DFT results

a dielectric-dependent hybrid + spin-orbit coupling run on junction between BaTiO₃ and SrHfO₃ grown on LaScO₃(001) finished: hole barrier from the first layer into the second = 0.885 eV, theoretical first layer's gap = 3.10 eV, theoretical second layer's gap = 6.40 eV
a dielectric-dependent hybrid + spin-orbit coupling run on β-Al0.25In0.5Ga1.25O3/β-Al1.25In0.5Ga0.25O3 on β-Ga2O3(010) (remark: this method failed a lab check: barrier for holes) finished: hole barrier from the first layer into the second = 0.291 eV
HSE06 + spin-orbit coupling run on In0.125Al0.875N/Al0.1875Ga0.8125N on AlN(0001) (remark: this method failed a lab check: barrier for holes) finished: hole barrier from the first layer into the second = -0.407 eV
a dielectric-dependent hybrid + spin-orbit coupling run on junction between BaTiO₃ and PbSnO₃ grown on BaTiO₃(001) finished: hole barrier from the first layer into the second = -0.212 eV, theoretical first layer's gap = 3.19 eV, theoretical second layer's gap = 3.18 eV
HSE06 + spin-orbit coupling run on junction between GaN and In₀.₁₂₅Al₀.₇₅Ga₀.₁₂₅N grown on GaN(0001) (remark: this method failed a lab check: barrier for holes) finished: hole barrier from the first layer into the second = 0.368 eV
HSE06 + spin-orbit coupling run on junction between InₓGa₁₋ₓN (x = 0.0625) and AlₓGa₁₋ₓN (x = 0.6875) grown on GaN(0001) (remark: this method failed a lab check: barrier for holes) finished: hole barrier from the first layer into the second = 0.491 eV
HSE06 + spin-orbit coupling run on junction between AlₓGa₁₋ₓAs (x = 0.9375) and Ge grown on GaAs(110) finished: hole barrier from the first layer into the second = -1.21 eV, theoretical first layer's gap = 1.96 eV, theoretical second layer's gap = 0.711 eV
a dielectric-dependent hybrid + spin-orbit coupling run on Ca0.5Pb0.5Zr0.5Hf0.5O3/LaAl0.5Sc0.5O3 on KTaO3(001) finished: hole barrier from the first layer into the second = 1.04 eV, theoretical first layer's gap = 4.44 eV, theoretical second layer's gap = 6.23 eV
HSE06 + spin-orbit coupling run on junction between AlAs and HgₓZn₁₋ₓSe (x = 0.0625) grown on Hg₀.₀₆₂₅Zn₀.₉₃₇₅Se(110) finished: hole barrier from the first layer into the second = 0.412 eV, theoretical first layer's gap = 1.99 eV, theoretical second layer's gap = 2.07 eV
a dielectric-dependent hybrid + spin-orbit coupling run on junction between BaSnₓTi₁₋ₓO₃ (x = 0.5) and KTaO₃ grown on GdScO₃(001) finished: hole barrier from the first layer into the second = -0.0726 eV, theoretical first layer's gap = 5.11 eV, theoretical second layer's gap = 3.80 eV
HSE06 + spin-orbit coupling run on junction between GaN and AlN grown on Al₀.₅Ga₀.₅N(0001) (remark: this method failed a lab check: barrier for holes) finished: hole barrier from the first layer into the second = 0.682 eV [experiment: the interface of AlN with GaN (wurtzite): valence band offset = 0.6 eV (GaN's edge is the higher, nanostructure, nonpolar sidewall of thick nanorod heterostructure, polarisation-free, cross-sectional scanning photoelectron microscopy)]
HSE06 + spin-orbit coupling run on junction between AlAs and ZnSe grown on GaAs₀.₅P₀.₅(110) finished: hole barrier from the first layer into the second = 0.544 eV, theoretical first layer's gap = 1.70 eV, theoretical second layer's gap = 2.33 eV [experiment: the interface of ZnSe with AlAs: valence band offset = 0.4 eV (AlAs's edge is the higher)]
a dielectric-dependent hybrid + spin-orbit coupling run on junction between Sr₀.₅Ca₀.₅Zr₀.₇₅Hf₀.₂₅O₃ and PbTiO₃ grown on YSc₀.₂₅In₀.₇₅O₃(001) finished: hole barrier from the first layer into the second = -1.58 eV, theoretical first layer's gap = 6.06 eV, theoretical second layer's gap = 2.36 eV
HSE06 + spin-orbit coupling run on Al0.25Ga0.75N/GaN on GaN(0001) (remark: this method failed a lab check: barrier for holes) finished: hole barrier from the first layer into the second = -0.184 eV
a dielectric-dependent hybrid + spin-orbit coupling run on β-Al0.25In0.25Ga1.5O3/β-Al0.5In0.25Ga1.25O3 on β-Al0.25In0.25Ga1.5O3(001) (remark: this method failed a lab check: barrier for holes) finished: hole barrier from the first layer into the second = -0.0648 eV
a dielectric-dependent hybrid + spin-orbit coupling run on junction between NaTaₓNb₁₋ₓO₃ (x = 0.25) and SrTiₓGe₁₋ₓO₃ (x = 0.75) grown on NaTa₀.₂₅Nb₀.₇₅O₃(001) finished: hole barrier from the first layer into the second = -0.397 eV, theoretical first layer's gap = 3.69 eV, theoretical second layer's gap = 3.63 eV
a dielectric-dependent hybrid + spin-orbit coupling run on junction between β-(AlₓGa₁₋ₓ)₂O₃ (x = 0.75) and β-AlGaO₃ grown on β-AlGaO₃(2̄01) (remark: this method failed a lab check: barrier for holes) finished: hole barrier from the first layer into the second = -0.203 eV
HSE06 + spin-orbit coupling run on junction between Al₀.₉₃₇₅Ga₀.₀₆₂₅As₀.₃₁₂₅P₀.₂₅Sb₀.₄₃₇₅ and Ge grown on Cd₀.₆₂₅Mg₀.₃₇₅S(110) finished: hole barrier from the first layer into the second = -0.834 eV, theoretical first layer's gap = 1.40 eV, theoretical second layer's gap = 0.239 eV
HSE06 + spin-orbit coupling run on junction between Hg₀.₁₂₅Zn₀.₈₇₅Se₀.₉₃₇₅Te₀.₀₆₂₅ and Ge grown on GaAs(110) finished: hole barrier from the first layer into the second = -1.12 eV, theoretical first layer's gap = 1.75 eV, theoretical second layer's gap = 0.711 eV
a dielectric-dependent hybrid + spin-orbit coupling run on junction between KTaO₃ and SrSnO₃ grown on SrSnO₃(001) finished: hole barrier from the first layer into the second = 0.499 eV, theoretical first layer's gap = 3.66 eV, theoretical second layer's gap = 4.28 eV
a dielectric-dependent hybrid + spin-orbit coupling run on junction between SrSnO₃ and PbZrₓTi₁₋ₓO₃ (x = 0.75) grown on CaZrO₃(001) finished: hole barrier from the first layer into the second = -1.59 eV, theoretical first layer's gap = 4.44 eV, theoretical second layer's gap = 2.98 eV
a dielectric-dependent hybrid + spin-orbit coupling run on junction between La₀.₅Y₀.₅Al₀.₇₅Sc₀.₂₅O₃ and KTaO₃ grown on SrTiO₃(001) finished: hole barrier from the first layer into the second = 0.0618 eV, theoretical first layer's gap = 6.89 eV, theoretical second layer's gap = 3.85 eV
HSE06 + spin-orbit coupling run on junction between AlN and GaN grown on Al₀.₆₈₇₅Ga₀.₃₁₂₅N(0001) (remark: this method failed a lab check: barrier for holes) finished: hole barrier from the first layer into the second = -0.771 eV [experiment: the interface of AlN with GaN (wurtzite): valence band offset = 0.7 eV (GaN's edge is the higher, film, after rough correction for strain-induced piezoelectric fields, XPS)]
HSE06 + spin-orbit coupling run on junction between Ge and GaAs₀.₃₁₂₅P₀.₄₃₇₅Sb₀.₂₅ grown on Ge(110) finished: hole barrier from the first layer into the second = 0.412 eV, theoretical first layer's gap = 0.716 eV, theoretical second layer's gap = 1.41 eV
a dielectric-dependent hybrid + spin-orbit coupling run on junction between β-(AlₓGa₁₋ₓ)₂O₃ (x = 0.375) and β-Al₁.₂₅In₀.₂₅Ga₀.₅O₃ grown on β-Ga₂O₃(2̄01) (remark: this method failed a lab check: barrier for holes) finished: hole barrier from the first layer into the second = 0.0222 eV
HSE06 + spin-orbit coupling run on junction between InₓGa₁₋ₓAs (x = 0.5625) and In₀.₅₆₂₅Al₀.₄₃₇₅As₀.₁₂₅P₀.₈₇₅ grown on InP(001) finished: hole barrier from the first layer into the second = 0.482 eV, theoretical first layer's gap = 0.601 eV
HSE06 + spin-orbit coupling run on junction between InₓAl₁₋ₓN (x = 0.3125) and AlN grown on Al₀.₀₆₂₅Ga₀.₉₃₇₅N(0001) (remark: this method failed a lab check: barrier for holes) finished: hole barrier from the first layer into the second = 0.578 eV
a dielectric-dependent hybrid + spin-orbit coupling run on junction between BaₓPb₁₋ₓZrO₃ (x = 0.5) and BaₓPb₁₋ₓSnO₃ (x = 0.5) grown on BaSnO₃(001) finished: hole barrier from the first layer into the second = 0.696 eV, theoretical first layer's gap = 4.29 eV, theoretical second layer's gap = 2.96 eV
a dielectric-dependent hybrid + spin-orbit coupling run on junction between KNbO₃ and PbSnO₃ grown on SrZrO₃(001) finished: hole barrier from the first layer into the second = -0.135 eV, theoretical first layer's gap = 2.67 eV, theoretical second layer's gap = 3.03 eV
HSE06 + spin-orbit coupling run on junction between AlₓGa₁₋ₓN (x = 0.25) and In₀.₀₆₂₅Al₀.₁₂₅Ga₀.₈₁₂₅N grown on GaN(101̄0) (remark: this method failed a lab check: barrier for holes) finished: hole barrier from the first layer into the second = -0.154 eV
a dielectric-dependent hybrid + spin-orbit coupling run on junction between CaHfO₃ and Ba₀.₅Ca₀.₅Sn₀.₇₅Ti₀.₂₅O₃ grown on SrTiO₃(001) finished: hole barrier from the first layer into the second = 0.216 eV, theoretical first layer's gap = 6.71 eV, theoretical second layer's gap = 5.26 eV
HSE06 + spin-orbit coupling run on junction between Ge and Si₁₋ₓGeₓ (x = 0.75) grown on Ge(001) finished: hole barrier from the first layer into the second = 0.150 eV, theoretical first layer's gap = 0.716 eV, theoretical second layer's gap = 0.788 eV